Computed values

crystal; case; method; remark; result
the reaction Cu(dmap)2* → Cu(CH3N(CH3)CH2C(CH3)O)(dmap)* + H* on Al-terminated θ-CuAl2(001); dmap: 1-dimethylamino-2-propoxide; optB88-vdW//rev-vdW-DF2; "the same calculation in rev-vdW-DF2 missed its lab check; the barrier may be too low, as DFT didn't follow the whole path"; "activation energy from the adsorbed reactant 1.26 eV; E_TS − E(gas-phase reactant) -3.59 eV"
amorphous SiO₂ surface with an OH density of 4.1 nm⁻²; "reaction O-H* + Ru(tmm)(CO)3 → O-Ru(CO)3(tmm·H)* (Ru(tmm)(CO)3 = tricarbonyl(trimethylenemethane)ruthenium) at a full inhibitor layer of butyltrihydroxysilane (bound by Si(nBu)(OH)3 + H* → SiC4H11O2* + H2O; 2.8 per nm²), less one molecule per cell,, lateral cell area: 1.45 nm²"; r2SCAN+rVV10; "one patch of a glass that a learned potential made; the slab has a lower form"; "d_TS(H–C), reacting atoms 1.27 Å; d_TS(Ru–O), reacting atoms 3.25 Å; d_TS(O–H), reacting atoms 1.53 Å; d_TS(Ru–C), reacting atoms 2.39 Å"
H2S adsorbed on a free monolayer of MoS2; coverage 0.72 per nm², intact; r2SCAN+rVV10; not checked against measurements; energy of adsorption, negative when adsorption is favorable -0.16 eV
SiH3(NiPr2) adsorbed on β-Si3N4(0001) with 6.0 NH2 and 6.0 NH per nm²; coverage 0.67 per nm², intact; rev-vdW-DF2//r2SCAN+rVV10; not checked against measurements; energy of adsorption, negative when adsorption is favorable -0.45 eV
CH₃CH₂CH₃* → CH₃CH₂CH₂* + H* on Ru(101̄5); -; r2SCAN+rVV10//rev-vdW-DF2; not checked against measurements; reaction energy E_rxn, non-interacting separate adsorbates -0.38 eV
bare TiN(100); "reaction PhSH → SPh* + H* (by S-H scission, with the H going to the surface's N; PhSH = benzenethiol), 1.16 nm² cell, gas at 10 Pa"; transition-state theory on r2SCAN+rVV10; "this method missed its lab check on sticking probabilities; the product can fall back, so it assumes a further step that takes 1 s"; "log₁₀ of the net reaction rate per surface site (s⁻¹) at 150 °C, side reactions ignored 2.7; log₁₀ of the net reaction rate per surface site (s⁻¹) at 250 °C, side reactions ignored -0.2; log₁₀ of the net reaction rate per surface site (s⁻¹) at 350 °C, side reactions ignored -2.4; log₁₀ of the net reaction rate per surface site (s⁻¹) at 450 °C, side reactions ignored -4.0"
O-vacancy defect near the Al₂O₃–In₀.₅Ga₀.₅As(001) (cation-terminated) interface; 3.3 Å into the amorphous Al2O3 from interface 2, the lower cation-terminated (001) face of In0.5Ga0.5As against Al2O3, at a site bonded to 3 Al; HISS; "one site in one model; one charge is only metastable; a nearby site is lower; a lower state of another sort isn't counted; a lower structure may be missing; the same calculation in HSE06 missed its lab check"; "energy of the +2/+1 transition level relative to the valence-band edge of In₀.₅Ga₀.₅As 2.11 eV; energy of the +2/0 transition level relative to the valence-band edge of In₀.₅Ga₀.₅As 1.39 eV"
gas-phase reaction CH3C(O)OH + Si(O)(OSiH3)3 → CH2C(O)OH + Si(OH)(OSiH3)3; "second reactant: a molecular model of a non-bridging oxygen, which is an Si-O radical; surface modeled: silica"; PBE0-D3(BJ)//ωB97X-D3(BJ); not checked against measurements; doublet TS enthalpy relative to isolated reactants (T = 298 K) -25.1 kJ/mol
the gas-phase ion-pair formation e⁻ + CHF=CF → C2F2⁺ + H⁻ + e⁻; parent molecule: 1,2-difluorovinyl radical; r2SCAN-D4//ωB97X-D3(BJ); not checked against measurements; thermochemical reaction threshold ΔE(0 K) 12.98 eV
amorphous phase of In-Ga-Zn-O with 2:1:3 cation stoichiometry; "Ga atom (neighbours O at 1.86, 1.89, 1.89 and 1.93 Å; H at 1.82 Å; nearest metal Zn at 2.87 Å; 1.82 Å from the defect) at an O vacancy holding two H (charge +2; as one H on metal and a hydroxyl; the missing O was bonded to 1 In and 3 Zn; nearest metals Zn at 1.7 Å, Zn at 2.2 Å, Zn at 2.2 Å, In at 2.5 Å and Zn at 3.0 Å)"; r2SCAN ΔSCF; "not checked against measurements; a learned potential made the glass; without the cell's charged background, about 0.2 eV higher per unit of positive charge"; Ga 2p BE shift vs. mean Ga BE of the defect-free film -0.05 eV
second intermediate in the aqueous cleavage of the Si-O bond of Si(OH)-O at a bridgehead of the cage Si(OSiH2O)3SiH (a cluster model of SiO2) by acid hydrolysis with H3O⁺; "3 further explicit waters, etchant at 1 mol/L, associative path; at this point: adduct"; B3LYP-D4/C-PCM; -; interatomic distance r(Si-O) for the bond to the departing group 1.930 Å
fragmentation of surface-bound Mo(OH)Cl₄ into surface-bound MoCl₄ and OH on the (001) face of beta-Mo₂N terminated by molybdenum and nitrogen; -; harmonic transition-state theory on RPBE//rev-vdW-DF2; -; "log10 k_fwd (s⁻¹) at 200 °C 3.3; log10 k_fwd (s⁻¹) at 300 °C 5.0; log10 k_fwd (s⁻¹) at 400 °C 6.2; log10 of the backward rate constant in site⁻¹ s⁻¹ at 300 °C and unit coverages 3.5"